| Compound | Space group | System | Method | Remark | Result |
|---|---|---|---|---|---|
| non-crystalline TiO2 with 4.1 surface OH groups per square nanometer | - | reaction O-H* + Hf(NMe2)4 → O-Hf(NMe2)3* + HNMe2 (Hf(NMe2)4 = tetrakis(dimethylamido)hafnium) at a full inhibitor layer of bis(dimethylamino)dimethylsilane (bound by SiMe2(NMe2)2 + H* → SiC4H12N* + C2H7N; 2.0 per nm²), 1.46 nm² of surface per supercell | r2SCAN+rVV10 | not checked against measurements; one patch of a glass that a learned potential made | E(adsorbed products) − E(separated reactants) -1.59 eV; ΔE_rxn (separated reactants → separated products) -0.98 eV |
| regular aluminum-oxygen bond near the interface of amorphous Al2O3 on amorphous InGaZn4O7 | - | 0.9 Å into the amorphous Al2O3 from interface 1, total charge 0, reaction: Al-O + H2 → Al-H + H-O | r2SCAN + harmonic transition-state theory | one path at one site in one model; the reactants have a lower arrangement; only H's modes are counted, with one too many at the saddle; no tunnelling; not checked against measurements | forward kinetic isotope effect, kH/kD, at 125 °C 1.5; forward kinetic isotope effect, kH/kD, at 400 °C 1.4 |
| H-covered Si(110) surface, apart from the reacting sites | - | reaction Si3H8(g) → Si2H5* + SiH3* (dissociative adsorption) at two bonded surface atoms (bare Si and bare Si), slab model with a 1.25 nm² lateral cell | HSE06-D3(BJ)//r2SCAN+rVV10 | r2SCAN+rVV10 missed its lab check on barriers; a lower path may exist | Ea (relative to the adsorbed state) 0.43 eV; ΔETS with reactants at infinite separation as reference -0.41 eV; ΔE‡_rev 2.41 eV; maximum uphill energy along the reaction pathway, from any state to any later one 0.43 eV |
| aluminum-rich antiphase boundary in CsCl-type OsAl lying on (1 0 0) with a phase shift of 1/2[1 -1 1] | - | - | r2SCAN | - | largest interstitial void radius (void center to nearest nucleus) 1.70 Å |
| the gas-phase insertion TiBr4 + SiH2 → Ti(SiH2Br)Br3 | - | - | collision theory for hard spheres 5 Å across | not checked against measurements; no saddle was found, and the real rate may be far lower; may be far slower at low pressure | log10 k∞ at 100 °C (upper limit, k∞ in cm³ molecule⁻¹ s⁻¹) -9.4; log10 k∞ at 200 °C (upper limit, k∞ in cm³ molecule⁻¹ s⁻¹) -9.3; log10 k∞ at 300 °C (upper limit, k∞ in cm³ molecule⁻¹ s⁻¹) -9.3; log10 k∞ at 400 °C (upper limit, k∞ in cm³ molecule⁻¹ s⁻¹) -9.3 |
| the reaction cyclo[C(CH3)CH2CH2CH2CH]* → cyclo[C(CH3)CH2CH2CHCH]* + H* on Ir(211) | - | - | optB88-vdW//rev-vdW-DF2 | the same calculation in rev-vdW-DF2 missed its lab check | energy barrier for the surface reaction from the adsorbed initial state 0.32 eV; ETS − E(gas-phase reactant) -1.87 eV |
| Si–C bond cleavage in the SiC or SiCO cluster model Si(OH)3-CH2SiH3 by HF in aqueous solution | - | 1 M etchant, +3 explicit H2O, dissociative route | DLPNO-CCSD(T)/CBS//B3LYP-D4 plus ωB97M-V/SMD solvation | this method missed its lab check | ΔG(separated reactants → reactant complex) at 25 °C 19.6 kJ/mol; ΔG(TS1) vs. separated reactants (H transfer, 25 °C) 165.4 kJ/mol; Gibbs energy at 25 °C of intermediate 1 (bond not yet cleaved) with respect to the infinitely separated reactants 166.7 kJ/mol; Gibbs energy of the second reaction intermediate referenced to the infinitely separated reactants (after bond scission, with no group in its place, 25 °C) 124.8 kJ/mol; Gibbs energy ΔG of the post-reactive complex relative to the reactants at infinite separation (25 °C) -85.0 kJ/mol |
| the reaction CH3NH* → CH3* + NH* on Si-terminated CoSi2(111) | - | - | RPBE//rev-vdW-DF2 | not checked against measurements | reaction energy with each species adsorbed separately 0.37 eV |
| the gas-phase dissociative electron attachment e⁻ + SiH3Br → SiH3 + Br⁻ | - | - | PBE0-D3(BJ)//ωB97X-D3(BJ) | not checked against measurements | thermodynamic threshold (T = 0 K) 0.59 eV |
| bare, unpassivated amorphous InGaZnO4 | - | C atom (bonded to 2 H, C and Zn) of intact adsorbed ZnEt2, at a coverage of 0.86/nm² | r2SCAN on r2SCAN+rVV10 geometries | one small patch, and a learned potential made the glass; at best metastable, as a reacted form is lower | Bader effective charge of carbon in the ground state -0.28 e; net Bader charge of the core-ionized carbon atom, core-hole charge included -1.15 e; extra electrons in the adsorbate's Bader volumes with the core hole relative to the ground state (overestimate of charge transfer) 0.14 |
| charge-compensated W-doped polar orthorhombic Hf0.5Zr0.5O2 (Pca2_1) with W on 6.25% and vacancies on 3.12% of the cation sites | - | at zero stress, single quasirandom Zr15Hf14W2O64 supercell without domain walls, tensor axes: 1 long axis, 3 along P (P = 0 in fluorite) | PBEsol | not checked against measurements | C44 79 GPa; C55 80 GPa; C66 116 GPa |
| α-cristobalite SiO2(101) with a single-silanol density of 4.9 nm⁻² | - | gain peak (mostly the Si-H stretch of SiH2 bonded to two O; the lower in wavenumber of 2 such) in the infrared difference spectrum (after less before, reacting groups only, field normal to the surface, 20 cm-1 line width) of the step O-SiH2I* + H2O → O-SiH2(OH)* + HI (earlier: SiH2I2 binds at O-H and loses I as HI), computational cell 1.6 nm² in area | r2SCAN+rVV10 | such values missed their lab check in r2SCAN+rVV10; the product may have lower forms | band position (harmonic approximation) 2248 cm-1 |
| zinc-blende AlAs | F-43m | F on As's site | DD-RSH-CAM | - | nearest-neighbour F–Al distance, charge state +2 1.91 Å; off-centre displacement of the F atom at charge +2 0.92 Å; nearest-neighbour F–Al distance, charge state 0 1.86 Å; off-centre displacement of the F atom at charge 0 1.27 Å; nearest-neighbour F–Al distance, charge state -1 1.78 Å; off-centre displacement of the F atom at charge -1 1.39 Å |
| an isolated pair of neutral C and Ne atoms | - | lowest electronic state found, positive if the Ne end is positive | scalar-relativistic r2SCAN | - | permanent dipole moment (PDM) at R = 0.3 Å -1.94 D; permanent dipole moment (PDM) at R = 0.35 Å -1.70 D; permanent dipole moment (PDM) at R = 0.4 Å -1.71 D; permanent dipole moment (PDM) at R = 0.45 Å -1.61 D; permanent dipole moment (PDM) at R = 0.5 Å -1.46 D; permanent dipole moment (PDM) at R = 0.6 Å -1.62 D |
| 2×1 reconstruction of the Si0.5Ge0.5 (100) surface terminated with one hydrogen per dimerized atom | - | reaction PCl3 → PCl2* + Cl* (opening one of the surface's Si-Ge bonds), A = 1.22 nm², P = 10 Pa | transition-state theory on optB88-vdW//r2SCAN+rVV10 | r2SCAN+rVV10 missed its lab check on sticking probabilities; a lower path may exist; one random arrangement of the alloy; with estimated vibrations | log10[k(250 °C)/s⁻¹] for the adsorbed precursor state reacting -1.0 |
| NH4⁺-assisted Si–O cleavage by aqueous HF2⁻ in the SiF3-OSi(OH)3 model of SiO2 | - | 3 additional explicit water molecules, 1 M preassociated etchant, associative pathway | ωB97M-V/C-PCM//B3LYP-D4 | this method missed its lab check; in ωB97M-V/SMD it lies below a neighboring minimum, so is no barrier from that side | relative Gibbs energy of the third transition state (hydrogen transfer, 25 °C, separated reactants = 0) -22.5 kJ/mol |